First-principles data

| Formula | System | Functional | Remark | Transition level above valence band of amorphous Si3N4 (+2/+1) [eV] | Transition level above valence band of amorphous Si3N4 (+1/0) [eV] |
|---|---|---|---|---|---|
| O vacancy near the interface of SiO2 on Si3N4 (model 2) | 0.6 Å from interface 1 in a-SiO₂, coordinated by 2 Si | TASK | one site in one model; a metastable level in HSE06; the same calculation in HSE06 missed its lab check | 0.33 | 0.49 |